Calculations on tetragonal IrZnGe [P4/nmm] with r²SCAN yield a N(E_F) with SOC of 0.29 per eV per atom. Calculations on ScZr4Te8 [R-3m] with r2SCAN+rVV10 yield a N(E_F) with SOC of 0.47 per eV per atom.